Computed values

Crystal & Method & Remark & Forward activation barrier from the adsorbed reactant [eV] \\
\hline
loss of a C atom from CH$_{3}$C* to the Ru(10$\bar{1}$5) surface, leaving CH$_{3}$* + C* & optB88-vdW//rev-vdW-DF2 & the same calculation in rev-vdW-DF2 missed its lab check & 1.13 \\